Relaxed structures from a DFT study of the step SiMe3(NMe2) → SiMe3* + NMe2* on bare Cu(110)

They can include metastable forms, forms that only their symmetry keeps from distorting, and reference structures, such as a clean host or a free molecule. Many lattices were held, and may come from another functional. Learned potentials proposed many of the starting structures, and made any amorphous part.

A slab (5 C, 72 Cu, 15 H, 1 N and 1 Si atoms), relaxed in r2SCAN+rVV10 with the first 24 atoms held:
94
Lattice="10.07 0 0 0 10.6809 0 0 0 20" pbc="T T F"
Cu 1.259 1.78 4.75
Cu 3.776 1.78 4.75
Cu 6.294 1.78 4.75
Cu 8.811 1.78 4.75
Cu 1.259 5.34 4.75
Cu 3.776 5.34 4.75
Cu 6.294 5.34 4.75
Cu 8.811 5.34 4.75
Cu 1.259 8.901 4.75
Cu 3.776 8.901 4.75
Cu 6.294 8.901 4.75
Cu 8.811 8.901 4.75
Cu 0 0 6.009
Cu 2.518 0 6.009
Cu 5.035 0 6.009
Cu 7.552 0 6.009
Cu 0 3.56 6.009
Cu 2.518 3.56 6.009
Cu 5.035 3.56 6.009
Cu 7.552 3.56 6.009
Cu 0 7.121 6.009
Cu 2.518 7.121 6.009
Cu 5.035 7.121 6.009
Cu 7.552 7.121 6.009
Cu 8.813 1.779 7.248
Cu 8.813 8.902 7.247
Cu 1.259 1.77 7.251
Cu 3.775 1.775 7.254
Cu 6.293 1.776 7.264
Cu 1.261 5.341 7.253
Cu 3.778 5.34 7.263
Cu 6.292 5.34 7.262
Cu 8.808 5.34 7.26
Cu 1.259 8.912 7.251
Cu 3.775 8.907 7.254
Cu 6.293 8.905 7.263
Cu 5.033 0 8.526
Cu 7.559 -0.001 8.499
Cu 2.521 3.558 8.499
Cu 5.031 3.557 8.507
Cu 7.552 3.558 8.508
Cu 10.069 3.564 8.495
Cu -0.001 7.118 8.495
Cu 2.521 7.124 8.499
Cu 5.03 7.124 8.507
Cu 7.552 7.122 8.507
Cu 2.524 0.001 8.556
Cu 10.06 0 8.551
Cu 1.256 1.79 9.761
Cu 3.774 1.751 9.822
Cu 6.291 1.797 9.797
Cu 8.814 1.766 9.799
Cu 1.261 5.341 9.804
Cu 3.778 5.341 9.807
Cu 6.29 5.341 9.813
Cu 8.807 5.341 9.803
Cu 1.258 8.891 9.761
Cu 3.773 8.933 9.824
Cu 6.289 8.884 9.796
Cu 8.812 8.914 9.796
Cu 2.52 3.562 10.927
Cu 5.027 3.563 10.941
Cu 7.557 3.567 10.944
Cu 10.067 3.567 10.922
Cu 2.52 7.119 10.927
Cu 5.027 7.119 10.942
Cu 7.555 7.116 10.944
Cu 10.067 7.116 10.923
Cu 5.095 0.003 11.016
Cu 7.516 0 10.955
Cu 2.504 0.007 11.07
Cu 10.047 10.674 11.058
N 1.225 0 12.58
H 1.144 2.098 12.824
H 1.255 8.581 12.832
Si 6.503 0.036 13.103
C 1.169 1.185 13.433
C 1.243 9.497 13.438
H 4.083 0.716 13.474
H 8.213 1.842 13.468
H 6.568 2.483 13.501
H 6.868 8.306 13.533
H 8.425 9.131 13.461
H 4.265 9.633 13.515
C 7.196 1.639 13.814
C 7.398 9.221 13.823
C 4.741 10.58 13.785
H 0.272 1.171 14.071
H 2.043 1.241 14.1
H 0.358 9.465 14.091
H 2.129 9.492 14.089
H 7.2 1.605 14.911
H 7.415 9.276 14.919
H 4.822 10.615 14.881

A slab (5 C, 72 Cu, 15 H, 1 N and 1 Si atoms), relaxed in rev-vdW-DF2 with the first 24 atoms held:
94
Lattice="10.07 0 0 0 10.6809 0 0 0 20" pbc="T T F"
Cu 1.259 1.78 4.75
Cu 3.776 1.78 4.75
Cu 6.294 1.78 4.75
Cu 8.811 1.78 4.75
Cu 1.259 5.34 4.75
Cu 3.776 5.34 4.75
Cu 6.294 5.34 4.75
Cu 8.811 5.34 4.75
Cu 1.259 8.901 4.75
Cu 3.776 8.901 4.75
Cu 6.294 8.901 4.75
Cu 8.811 8.901 4.75
Cu 0 0 6.009
Cu 2.518 0 6.009
Cu 5.035 0 6.009
Cu 7.552 0 6.009
Cu 0 3.56 6.009
Cu 2.518 3.56 6.009
Cu 5.035 3.56 6.009
Cu 7.552 3.56 6.009
Cu 0 7.121 6.009
Cu 2.518 7.121 6.009
Cu 5.035 7.121 6.009
Cu 7.552 7.121 6.009
Cu 1.259 1.768 7.291
Cu 3.775 1.773 7.293
Cu 6.292 1.775 7.301
Cu 8.813 1.776 7.287
Cu 1.26 5.341 7.289
Cu 3.777 5.341 7.299
Cu 6.292 5.341 7.298
Cu 8.808 5.341 7.295
Cu 1.259 8.914 7.291
Cu 3.775 8.909 7.294
Cu 6.292 8.906 7.301
Cu 8.813 8.904 7.286
Cu 2.523 0.001 8.617
Cu 5.034 0 8.583
Cu 7.555 0 8.561
Cu 10.06 0 8.612
Cu 2.521 3.556 8.555
Cu 5.03 3.556 8.563
Cu 7.552 3.557 8.562
Cu 10.068 3.562 8.551
Cu 2.521 7.126 8.556
Cu 5.029 7.126 8.564
Cu 7.551 7.124 8.562
Cu 10.069 7.12 8.551
Cu 1.256 1.789 9.844
Cu 1.258 8.893 9.845
Cu 3.773 1.751 9.907
Cu 6.29 1.798 9.878
Cu 8.813 1.765 9.885
Cu 1.261 5.341 9.877
Cu 3.777 5.341 9.881
Cu 6.288 5.341 9.886
Cu 8.806 5.342 9.873
Cu 3.772 8.934 9.911
Cu 6.288 8.884 9.878
Cu 8.811 8.915 9.882
Cu 2.519 3.565 11.041
Cu 10.067 3.571 11.035
Cu 2.519 7.116 11.041
Cu 10.066 7.113 11.035
Cu 5.089 0.004 11.131
Cu 7.516 0 11.075
Cu 5.026 3.565 11.058
Cu 7.556 3.573 11.053
Cu 5.026 7.117 11.059
Cu 7.554 7.111 11.055
Cu 2.508 0.009 11.193
Cu 10.045 10.674 11.177
N 1.223 0.004 12.711
H 1.153 2.113 12.949
H 1.238 8.575 12.96
Si 6.504 0.016 13.248
C 1.176 1.195 13.564
H 8.253 1.811 13.615
H 6.603 2.477 13.645
H 8.431 9.087 13.6
C 1.233 9.496 13.57
H 4.099 0.737 13.683
H 6.856 8.264 13.662
H 4.251 9.635 13.708
C 7.224 1.619 13.958
C 7.395 9.182 13.958
C 4.75 10.579 13.976
H 0.275 1.186 14.21
H 2.06 1.248 14.232
H 0.341 9.473 14.228
H 2.125 9.484 14.225
H 7.223 1.577 15.063
H 7.406 9.237 15.063
H 4.864 10.605 15.078

A slab (5 C, 72 Cu, 15 H, 1 N and 1 Si atoms), relaxed in PBEsol with the first 24 atoms held:
94
Lattice="10.07 0 0 0 10.6809 0 0 0 20" pbc="T T F"
Cu 1.259 1.78 4.75
Cu 3.776 1.78 4.75
Cu 6.294 1.78 4.75
Cu 8.811 1.78 4.75
Cu 1.259 5.34 4.75
Cu 3.776 5.34 4.75
Cu 6.294 5.34 4.75
Cu 8.811 5.34 4.75
Cu 1.259 8.901 4.75
Cu 3.776 8.901 4.75
Cu 6.294 8.901 4.75
Cu 8.811 8.901 4.75
Cu 0 0 6.009
Cu 2.518 0 6.009
Cu 5.035 0 6.009
Cu 7.552 0 6.009
Cu 0 3.56 6.009
Cu 2.518 3.56 6.009
Cu 5.035 3.56 6.009
Cu 7.552 3.56 6.009
Cu 0 7.121 6.009
Cu 2.518 7.121 6.009
Cu 5.035 7.121 6.009
Cu 7.552 7.121 6.009
Cu 1.259 1.77 7.248
Cu 8.813 1.778 7.247
Cu 1.261 5.341 7.25
Cu 1.259 8.911 7.248
Cu 8.813 8.902 7.246
Cu 3.776 1.774 7.252
Cu 6.293 1.775 7.262
Cu 3.778 5.34 7.259
Cu 6.293 5.34 7.259
Cu 8.808 5.34 7.257
Cu 3.776 8.907 7.252
Cu 6.293 8.906 7.261
Cu 5.033 0 8.528
Cu 7.559 0 8.503
Cu 10.06 0 8.549
Cu 2.522 3.558 8.497
Cu 5.032 3.557 8.505
Cu 7.552 3.558 8.507
Cu 10.068 3.564 8.495
Cu 2.522 7.123 8.498
Cu 5.031 7.125 8.505
Cu 7.551 7.123 8.506
Cu 10.069 7.117 8.495
Cu 2.524 0.001 8.554
Cu 1.257 1.791 9.759
Cu 3.776 1.751 9.821
Cu 6.291 1.793 9.802
Cu 8.814 1.765 9.801
Cu 1.261 5.341 9.803
Cu 3.778 5.341 9.805
Cu 6.291 5.341 9.81
Cu 8.807 5.341 9.803
Cu 1.258 8.891 9.76
Cu 3.775 8.933 9.822
Cu 6.29 8.888 9.8
Cu 8.813 8.915 9.798
Cu 2.519 3.561 10.924
Cu 5.027 3.563 10.937
Cu 7.557 3.566 10.941
Cu 10.069 3.565 10.922
Cu 2.519 7.121 10.924
Cu 5.027 7.119 10.937
Cu 7.556 7.117 10.94
Cu 10.068 7.118 10.922
Cu 5.091 0.002 11.026
Cu 7.52 -0.001 10.966
Cu 2.501 0.007 11.064
Cu 10.055 10.676 11.054
N 1.231 0.005 12.565
H 1.18 2.112 12.788
H 1.252 8.58 12.8
Si 6.491 0.023 13.105
C 1.192 1.192 13.409
H 6.609 2.485 13.439
C 1.241 9.503 13.416
H 4.064 0.723 13.465
H 8.245 1.784 13.506
H 6.883 8.277 13.475
H 8.435 9.147 13.508
H 4.24 9.621 13.516
C 7.197 1.625 13.812
C 7.38 9.201 13.824
C 4.723 10.577 13.782
H 0.288 1.196 14.055
H 2.076 1.239 14.081
H 0.347 9.472 14.074
H 2.135 9.492 14.075
H 7.145 1.618 14.917
H 7.34 9.225 14.93
H 4.814 10.619 14.887
